DFT results

compound	symmetry	case	theory	remark	ΔE_sub [eV]
SnSi₆C₂Ge₅	P1, no. 1	Sb atom occupying a Ge lattice site (site 1 of 5), 1 in 10	r²SCAN	-	1.06
BiInSb₂Te₆	Cm, no. 8	I atom occupying a Te lattice site (site 3 of 6), 1 in 18	LDA	doubtful: it includes the strain energy of another functional's geometry	-0.59
CaZnF5	C2/c	Al substituting for Zn, 1 in 4	r²SCAN	-	-8.24
Pt-Cu compound PtCu	Pmc2₁, no. 26	Pd atom occupying a Pt lattice site (next to 9 Cu and 3 Pt), 1 in 12	PET-OMAD-S (machine-learned potential)	-	0.03
Y₈Ge₅Sn	I4̄, no. 82	As atom occupying a Ge lattice site (site 1 of 2), 1 in 10	HSE06	-	-0.97
Mg-La-Zn compound MgLa₂Zn	P4/mmm, no. 123	Y atom occupying a La lattice site, 1 in 16	PET-OMat-S (machine-learned potential)	-	0.05
Ba-Ag-In compound Ba₂AgIn₂	C2/m, no. 12	Tl atom occupying an In lattice site (3-fold site), 1 in 12	r2SCAN+D3(BJ)	-	0.21
Ti₂NbSi₆ (titanium niobium silicide)	C222, no. 21	Bi atom occupying a Si lattice site (14-fold site), 1 in 24	r²SCAN	-	2.26
Ca₃SiO	Imma, no. 74	Pd atom occupying a Ca lattice site (10-fold site), 1 in 18	LDA	doubtful: it includes the strain energy of another functional's geometry	2.18
Hf₂Ti₃VN₆ (hafnium titanium vanadium nitride)	Pm, no. 6	B atom occupying a N lattice site (next to 2 Hf, 2 Ti and 2 V), 1 in 12	r²SCAN	doubtful: two programs disagree under PBEsol	2.54
Mg-Ir-Cu-Al compound MgIrCuAl	F4̄3m, no. 216	Pd atom occupying an Ir lattice site, 1 in 8	GGA-PBEsol	-	-0.31
Sc₅HfN₆ (scandium hafnium nitride)	C2/m, no. 12	Mo atom occupying a Sc lattice site (site 1 of 3), 1 in 15	r2SCAN+SOC	doubtful: it includes the strain energy of another functional's geometry	3.67
Ca₄IrO₆ (calcium iridium oxide)	R3̄c, no. 167	Nb atom occupying an Ir lattice site, 1 in 4	r²SCAN	doubtful	-6.70
BeCd3S4	P-43m	Bi substituting for S, 1 in 16	GGA-PBEsol	-	3.35
Zr-Pt-Ga compound Zr₄PtGa	I422, no. 97	Hf atom occupying a Zr lattice site, 1 in 16	MACE-MPA-0 (machine-learned potential)	-	0.05
Ti3TaGa2C2	P3m1	N substituting for C (next to 6 Ti), 1 in 8	vdW-DF3-opt2	doubtful: it includes the strain energy of another functional's geometry	-2.25
LaRhNiP₂ (lanthanum rhodium nickel phosphide)	Cmme, no. 67	Al atom occupying a Ni lattice site, 1 in 6	r²SCAN	-	1.58
Hf-Ir-Cu compound Hf₄Ir₃Cu	I4/mmm, no. 139	Mn atom occupying an Ir lattice site (8-fold site), 1 in 12	r²SCAN	doubtful	1.81
chalcopyrite CuAlS₂	-	Sn atom occupying a Cu lattice site, 1 in 10	HSE06	doubtful: it includes the strain energy of another functional's geometry	3.68
Sc-Ag-In compound Sc₃AgIn₂	P3̄m1, no. 164	Zn atom occupying an Ag lattice site, 1 in 6	PET-OMAD-S (machine-learned potential)	-	-0.14
MgAl₂O₄ (magnesium aluminum oxide)	I4₁/amd, no. 141	As atom occupying an O lattice site, 1 in 16	r²SCAN	-	10.24
Rh-Pt-In compound Rh₂PtIn	I4/mmm, no. 139	Zn atom occupying an In lattice site, 1 in 8	GGA-PBEsol	-	0.19
Rh-Ni-Zn compound Rh₃NiZn₄	P4/mmm, no. 123	Au atom occupying a Ni lattice site, 1 in 4	WC	doubtful: it includes the strain energy of another functional's geometry	0.06
Pt2BiTe3	P-3m1	In substituting for Bi, 1 in 6	GGA-PBEsol	-	-0.19
Sn₃Si₅C₆Ge₂	P1, no. 1	Al atom occupying a Si lattice site (site 5 of 5), 1 in 10	r²SCAN	-	-1.35
TaSn₄S₆Se₄	P3m1, no. 156	In atom occupying a Sn lattice site (site 2 of 4), 1 in 12	r2SCAN+D3(BJ)	-	0.55
wurtzite ZnSe	P63mc	W substituting for Zn, 1 in 18	LDA	doubtful: it includes the strain energy of another functional's geometry	5.50
fergusonite YNbO4	C2/c	Bi substituting for Y, 1 in 4	r²SCAN	-	7.18
A15 Nb₃Pt	Pm3̄n, no. 223	vanadium atom occupying a Pt lattice site, 1 in 8	HSE06	doubtful: it includes the strain energy of another functional's geometry	0.96
cubic perovskite SrTiO₃	-	Te atom occupying a Ti lattice site, 1 in 7	GGA-PBEsol	-	7.97
CdZnTe2	P3m1	V substituting for Zn, 1 in 9	SevenNet-l3i5 (machine-learned potential)	-	1.24
Ta3Ru	Pm-3n	Zr substituting for Ta, 1 in 24	r²SCAN	-	0.46